Computed values

crystal & functional & remark & defect formation energy at the boundary minus that of the same defect in bulk TaN [eV] \\
\hline
diffusion of the N vacancy along the (11-22) twin boundary in WC-type TaN & RPBE & not checked against measurements & -1.39 \\